Calculated properties

Formula	Case	Theory	Remark	Average length of the bonds undergoing the stretching vibration [angstrom]
SiO<sub>2</sub>(101) (α-cristobalite) terminated by 2.4 OH and 2.4 trimethylsilyloxy groups per nm²	band of the symmetric C-H stretch of CH3 bonded to Si (the higher in wavenumber of 2 such; 2 modes per cell) at the reacting site after the step O-H* + HfCl4 → O-HfCl3* + HCl, simulation cell of 1.6 nm²	rev-vdW-DF2	one of several forms of this termination; the product may have lower forms	1.102